| compound | space group | system | method | remark | result |
|---|---|---|---|---|---|
| monoclinic hafnium oxide | - | Ni interstitial, in its lowest form at each charge | DD-r2SCAN | not checked against measurements | Ω_rel for q = +2 with EF at the valence-band maximum 5.5 Å³; relaxation volume in charge state +2 with the Fermi level at the conduction band minimum 8.0 Å³; strain derivative of the defect formation energy, dE_f/dε, for biaxial tension in the (001) plane, q = +2, EF at the VBM -128 meV/%; linear coefficient of E_f(ε) for uniaxial stress in the [100] direction, ε > 0 in tension, charge state +2, εF at the VBM -40 meV/% |
| amorphous InGaZnO4 with 6.9 OH per nm² | - | band of the In-O stretch of OH bonded to Al and In (mixed with the bend of OH bonded to Al and In; the lower in wavenumber of 2 such; one mode per cell) at the reacting site before the step O-H* + O-AlMe2* → (O)2AlMe* + CH4 (earlier: AlMe3 monomer binds at O-H and loses Me as CH4), 1.2 nm² cell | rev-vdW-DF2 | one small patch, and a learned potential made the glass | average length of the stretching bonds 2.200 Å |
| gas-phase dissociative electron attachment e⁻ + Ti(SiH3)(NMe2)3 → Ti(SiH3)(NMe2)2 + NMe2⁻ | - | - | B2GP-PLYP-D3(BJ)//ωB97X-D3(BJ) | not checked against measurements | 0 K thermochemical threshold energy 3.42 eV |
| α-cristobalite SiO2(101) with 4.9 single silanols per nm² | - | reaction O-H* + Ge(OEt)4 → O-Ge(OEt)3* + EtOH (first ligand exchange), 1.63 nm² cell | HSE06-D3(BJ)//r2SCAN+rVV10 | - | E_LUMO of the reacted slab vs. vacuum (any gas-phase product removed) -0.97 eV |
| A-type lanthanum oxide | - | substitutional Sn impurity at the La site, charge -2, spin 1/2, about C1 symmetry, nucleus: La with 7 O at 2.34 to 3.05 Å, 3.67 Å from the atom with the most spin | PBEsol on HSE06 geometries | this charge is never the stable one | atomic spin population (Voronoi partitioning) 0.056 electrons |
| h-boron nitride | - | substitutional C impurity at the B site next to a B vacancy, at the measured lattice, charge -1, spin 1/2, about Cs symmetry, nucleus: C with 3 N at 1.27 to 1.42 Å, part of the defect, 3.0 Å from the atom with the most spin | PBEsol on HSE06 geometries | - | carbon-13 contact hyperfine coupling -0.86 MHz; ¹³C anisotropic hyperfine parameter b (A∥ = a + 2b) 0.53 MHz; atomic spin population (Voronoi partitioning) -0.001 electrons |
| borosilicate glass with 4 B per 15 Si and one extra Ir atom | - | Fermi level at mid-gap | DD-PBE0 on r2SCAN geometries | not checked against measurements; the glass is a bond-switching model | thermodynamically stable charge state 0.00 e |
| clean β2(2×4)-reconstructed InAs(001) | - | reaction Si2H6(g) → SiH3* + SiH3* (dissociative adsorption) at the two atoms of one dimer (bare As and bare As), the dimer is a top one, 2.96 nm² cell | r2SCAN+rVV10 | not checked against measurements | E_ads before reaction (negative = bound) -0.38 eV; ΔE_rxn from the separated reactants to the product 0.23 eV |
| gas-phase dissociative ionization e⁻ + Si(OMe)2(OEt) → Si(OMe)2⁺ + OEt + 2 e⁻ | - | - | CCSD(T)//ωB97X-D3(BJ) | not checked against measurements; a structure keeps a stray imaginary mode | 0 K thermochemical threshold energy 11.43 eV |
| amorphous In-Zn oxide (In:Zn = 1:2) | - | O atom (neighbours Zn at 1.96 Å (which has 4 O), Zn at 2.09 Å (4 O), In at 2.19 Å (6 O), In at 2.21 Å (6 O)), defect-free, quenched sample 3, 1 eV broadening, energy scale calibrated to ZnO's measured peak | LAK with a full core hole on r2SCAN geometries | such values missed their lab check; a learned potential made the glass | oxygen K-edge XAS onset (0.25 Mb cross-section threshold) 531.84 eV; O K-edge XAS centroid (528–548 eV) 538.42 eV; O K-edge XAS peak position (1st of 2 peaks) 534.0 eV; O K-edge absorption peak energy (2nd of 2 peaks) 537.2 eV |
| adsorbate-free Rh(111) | - | W atom (bonded to 5 Cl, and to 3 Rh of the surface) of intact adsorbed WCl5, coverage 1.01 per nm² | r2SCAN+rVV10 | includes a rearrangement of the slab; may be in another magnetic state; at best metastable, as a reacted form is lower | length of the shortest tungsten–chlorine bond 2.33 Å; longest W–Cl bond length 2.55 Å; closest W–Rh contact distance to the surface 2.44 Å; distance from W to the farthest surface Rh atom bonded to it 2.78 Å; z coordinate relative to the highest non-hydrogen atom of the slab without adsorbate 2.2 Å |
| aqueous F⁻-induced Si–Si bond cleavage of SiH2–SiH2 within the SiH2(SiH2)5 ring, a cluster model for a-Si | - | 3 further explicit waters, etchant at 1 mol/L, associative path | ωB97M-V/SMD//B3LYP-D4 | this method missed its lab check | electronic energy ΔE of the product complex referenced to the free reactants -83.7 kJ/mol |
| alpha-alumina | R-3c | substitutional Rh impurity at the Al site, charge -3, spin 1/2, about C1 symmetry, nucleus: O with 3 Al at 1.78 to 1.88 Å, 2.56 Å from the atom with the most spin | PBEsol on HSE06 geometries | this charge is never the stable one | isotropic part of the ¹⁷O hyperfine tensor -19.2 MHz; ¹⁷O dipolar hyperfine coupling T (A∥ = a_iso + 2T) -4.10 MHz; CQ(¹⁷O) 2.60 MHz; atomic spin population (Voronoi partitioning) 0.030 electrons |
| polar Pca2₁ Hf0.5Zr0.5O2 with cation-site fractions of 9.38% Sc and 9.38% V | - | stress-free, one quasi-random Hf13Zr13Sc3V3O64 cell, single domain, axis 1 the long one and 3 along the polarization as counted from fluorite | r2SCAN+rVV10 | not checked against measurements; functionals disagree widely | d33,f (clamped film, along c) -4.04 pm/V |
| amorphous Ga-Zn oxide (Ga:Zn = 1:1) | - | Zn atom (bonded to 4 O; 2.95 Å from the defect) at an O vacancy (charge +2; the missing O was bonded to 2 Ga and 1 Zn; nearest metals Zn at 2.5 Å, Ga at 2.9 Å, Ga at 2.9 Å, Zn at 2.9 Å and Ga at 3.1 Å) | LAK on r2SCAN geometries | such values missed their lab check; a learned potential made the glass; includes a lasting rearrangement of the glass; the sign means little, as η is near 1 | ⁶⁷Zn quadrupole coupling constant (C_Q) 24.4 MHz |
| otherwise clean Si(111)-2×2 with adatoms | - | band of the Si-Cl stretch of Cl bonded to Si (mixed with the motion of the slab's own bonds; one mode per cell) at the reacting site before the step Cl* + H* → HCl(g) (at an adatom and the nearest rest atom (Si-Cl and Ge-H)), 1.5 nm² cell | rev-vdW-DF2 | - | average length of the stretching bonds 2.092 Å |
| the reactant complex of the gas-phase abstraction Ta((CH3)3CN)(N(CH3)2)3 + OH → Ta((CH3)3CN)(CH3NCH2)(N(CH3)2)2 + H2O | - | doublet | ωB97X-D3(BJ) | - | r(C–H) of the scissile bond 1.10 Å; Mayer bond order (MBO) of the C–H bond cleaved during the reaction 0.95; r(O–H) for the bond made in the reaction 2.22 Å; Mayer bond order for the oxygen–hydrogen bond established in the course of the reaction 0.00 |
| scandium monosilicide (ScSi) | Cmcm | Si lattice sites left vacant at random, 6.2 per 100 lattice sites, or 12% of the Si sites, begun with parallel moments, atoms at rest, averaged over directions, two spin channels in parallel | r2SCAN + Kubo-Greenwood on PBEsol geometries | over 15% unsure, as the sampled cells differ; spin mixing could raise it; from only two cells; this functional tends to overestimate metals' moments; relaxed without spin | ρ0 119 uOhm cm; residual electrical resistivity normalized by defect concentration 19 μΩ cm per % of sites |
| substitutional Cu on Al sites at the RuAl(110)/TaN(0001) interface (WC-type TaN, Ta-terminated) | - | one solute atom per 1.51 nm², matched at 6:10 surface cells, rotated by 24.7°, TaN strained by 1.6% and -0.5% | r2SCAN meta-GGA | not checked against measurements; an idealized interface, with no sites tried inside the TaN; the host has moments that may be an artifact; its electronic state is unsure; may not be fully relaxed; the conductor would break within itself first | solute energy on the TaN fracture surface minus that on a substitutional site in bulk RuAl 0.81 eV |
| reaction Cu(CH3)* → Cu* + CH3* on Al/Cu-terminated η2-CuAl(001) (axes b < c < a) | - | - | RPBE//rev-vdW-DF2 | - | barrier height from the adsorbed reactant to the transition state 0.60 eV |
| the reaction SiCl2OCH(CH3)2* → CH3CH(CH3)O* + SiCl2* on Si/Ti-terminated Ti5Si3(0001) | - | - | rev-vdW-DF2 | not checked against measurements; the program warned about an electronic state | ΔE of reaction with adsorbates at infinite separation -1.20 eV |
| Hf-O bond of Hf(OH)3-OTi(OH)3 (model cluster of doped or mixed HfO2) cleaved in water by H3PO4 | - | 3 further explicit waters, etchant at 1 mol/L, an alternative to the lowest path found, a path on which the metal first binds the new group | r2SCAN-D4/SMD//B3LYP-D4 | this method missed its lab check; the metal has fewer neighbors than in many solids, so may react far more easily than its film; the metal may hold too few waters; ωB97M-V's barriers on metals are below measured ones; forms with a further bridge, which can be much lower, were left out | activation free energy at 25 °C (largest rise from the reactants or any earlier minimum) 66.4 kJ/mol |
| aluminum nitride (AlN) | - | substitutional vanadium impurity at the Al site, charge +1, spin 1/2, about Cs symmetry, nucleus: V with 4 N at 1.87 to 1.91 Å, part of the defect and with the most spin | PBEsol on HSE06 geometries | not a gapped ground state in this method; sensitive to the k-mesh | atomic spin population (Voronoi partitioning) 0.918 electrons |
| TiF3-NH2 + OH⁻ reaction in water (Ti–N cleavage, cluster model of an oxidized Ti nitride surface) | - | 3 further explicit waters, etchant at 1 mol/L, hydrolysis | PBE0-D3(BJ)/SMD//B3LYP-D4 | this method missed its lab check; the change with temperature is unreliable; the metal has fewer neighbors than in many solids, so may react far more easily than its film; the metal may hold too few waters; ωB97M-V's barriers on metals are below measured ones | log10(k_Eyring/s⁻¹) per bond at 80 °C with 1 mol/L etchant 7.8 |